Calculated properties

When Be6GeSi4O12 in I-43m is calculated with r²SCAN, the heat of formation is -2.70 eV per atom.

When TlAgTi2V2O10 in No. 33 is calculated with r2SCAN+U, the heat of formation is -2.37 eV per atom.

We ran r²SCAN on Zr3BeB5 in P-62m and found that its heat of formation is -0.94 eV per atom.

When Ga2AlN3 in No. 36 is calculated with r²SCAN, the heat of formation is -0.98 eV per atom.